DFT results

## MgGaAlSe2Te2 (P1)
DFT (PBEsol) results
formation energy from the elements: -0.66 eV/atom

## rhombohedral Sr4S3 (10-11) (R-3m), film 7.3 angstroms in thickness
r2SCAN+SOC results
E_vac − EF: 3.32 eV

## triclinic Ga6InSb7 (P1), neutral missing gallium atom (site 3 of 6), 28-atom supercell, referenced to the pure elements
HSE06 hybrid DFT results
remark: doubtful: it includes the strain energy of another functional's geometry
E_form: 2.90 eV

## orthorhombic NbLa3O7 (Pnma), strontium-on-lanthanum substitution (6-fold site), 1-in-12 replacement
r2SCAN meta-GGA results
remark: doubtful
total magnetic moment per cell: 1 μ_B

## trigonal In3Rh2La3 (P31m), neutral indium-on-rhodium antisite defect, 24-atom supercell, referenced to the pure elements
r2SCAN meta-GGA results
E_form: 0.66 eV

## orthorhombic Ca3PClIBr (Pmmm)
r2SCAN-L results
mh* (harmonic average over directions): 0.437 m_0

## ScMnRh6 (Pmmm), neutral Sc vacancy, 32-atom cell, from the pure elements
r2SCAN+rVV10 results
remark: doubtful: it includes the strain energy of another functional's geometry
E_form: 4.92 eV

## full-Heusler Mn2TiGe (110) (Fm-3m), film 6.1 angstroms in thickness
DFT (PBEsol) results
remark: doubtful
magnetization M: 0.82 μB per atom

## tetragonal RhCaSb2 (101) (P4/nmm), film 7.9 angstroms in thickness
DFT (PBEsol) results
surface formation energy: 0.67 J/m2

## monoclinic Ag5Pd2 (001) (C2/c), film 7.3 angstroms in thickness
EAM (force field) results
surface formation energy: 1.30 J/m2

## TaFe4In (F-43m)
r2SCAN meta-GGA results
DOS near EF (about ±0.4 eV): 0.626 states/eV per atom
electron spin polarization in an energy window around EF: -5.71 %
largest atomic spin magnetic moment: 2.451 μ_B

## tetragonal Cu2Pt3W (P4/mmm)
optPBE-vdW results
DOS near EF (about ±0.4 eV): 0.645 states/eV per atom

## monoclinic W2CuYO8 (P2/c)
r2SCAN meta-GGA results
lattice parameter along the a axis: 4.985 Å
b: 5.892 Å
c-axis lattice parameter: 10.88 Å

## Mg4Pt2GaGe, (11-20) film, about 11 Å thick (on the ordered crystal's own axes), with Cd for the outermost Mg
HSE06 hybrid DFT results
remark: doubtful
DOS near EF (about ±0.2 eV): 0.305 states/eV per atom

## Co2FeAl (Fm-3m), Li substituting for Co, 1 in 16
DFT (PBEsol) results
DOS near EF (about ±0.4 eV): 0.471 states/eV per atom
electron spin polarization in an energy window around EF: -10.27 %
total magnetic moment per cell: 37.7 μ_B
largest atomic spin magnetic moment: 2.681 μ_B

## InSe3 (P1), sheet, 1 layer
r2SCAN+D3(BJ)-ATM results
calculated bandgap: 1.21 eV

## trigonal Cu2ScCaGe2 (11-20) (P-3m1), film 4.2 angstroms in thickness
HSE03 results
DOS near EF (about ±0.2 eV): 0.465 states/eV per atom

## Co2Ge3, (010) surface slab, roughly 10 Å in thickness, outermost Ge sites occupied by Al
DFT (PBEsol) results
mean nearest-neighbor separation: 2.239 Å
geometric thickness (center to center of the outermost atoms): 7.479 Å
minimum distance d_min from a substitution site to any atom in the rest of the slab: 2.293 Å

## CsCl-type ruthenium aluminide, indium-on-ruthenium substitution, 1-in-16 replacement
DFT (PBEsol) results
DOS near EF (about ±0.4 eV): 0.671 states/eV per atom

## BaIn3Bi, (100) film, about 7 Å thick
DFT (PBEsol) results
calculated bandgap: 0.00 eV

## rhombohedral GeAs2Te4 (R-3m), 2D sheet, 1-layer slab
DFT-LDA results
electron affinity χ: 4.37 eV

## orthorhombic CuSc3 (001) (Pnma), film 9.0 angstroms in thickness
DFT (PBEsol) results
E_vac − EF: 3.79 eV

## orthorhombic copper metasilicate (CuSiO3) (Pmma), lithium-on-copper substitution, 1-in-8 replacement
r2SCAN+rVV10 results
remark: not the ground state
substitutional energy: -1.76 eV

## tetragonal ZnTiMg (100) (P4/nmm), film 7.9 angstroms in thickness
r2SCAN meta-GGA results
E_vac − EF: 3.50 eV